Simulation summary

compound  symmetry  system  method  remark  result  lab value
PtCoOSe  R3m  (11-20) surface, 9.4 Å film  PBE+U  -  electron work function 4.90 eV  -
cesium dichloroiodide  #166  -  HSE06@PBE  -  calculated min. direct gap 3.584 eV  -
(10-10)-oriented Fe₂Ni surface  #164  16.8 Å thin film  PW91  -  calculated band gap 0.00 eV  -
tetragonal copper cadmium germanium selenide  -  -  r²SCAN  -  calculated min. direct gap 0.149 eV  band gap 1.29 eV (α, stannite type)
hexagonal antiperovskite NaBa₃N  -  O_N center, substituted fraction x = 1/6  r²SCAN  -  lattice parameter a 8.504 angstrom; cell parameter along the c axis 6.906 angstrom; avg. dopant–NN distance (6 neighbors) 2.748 angstrom; volume change per atom -0.846 %  -
ordered Sn₀.₅Ge₀.₅Se₂  #10  2D form, 4-layer-thick film  LDA  doubtful  electron work function 5.85 eV  -
silver indium sulfide  #156  -  PBEsol  -  N(E) within ~0.2 eV of E_F 0.177 states/eV per atom  -
Pb₄SnSe₅  #139  -  SevenNet-l3i5 (machine-learned potential)  -  lowest ω_opt(Γ) (< 0 if imaginary) -57.44 cm⁻¹  -